DFT results

With r2SCAN on r2SCAN+rVV10 geometries, we obtain for an S atom (bonded to H and C, and to Hf of the surface) of intact adsorbed EtSH on amorphous HfO2 with a surface fluorine density of 6.7 nm⁻² (at a coverage of 0.84/nm²) (remark: one small patch, and a learned potential made the glass; the surface is metastable, as it has a lower form) a Q_Bader of S (ground state) of -0.03 e, a S Bader charge (core-hole state, incl. hole charge) of -0.06 e and a screening electrons gained by the adsorbate with the core hole (Bader count, which overstates charge transfer) of 0.15.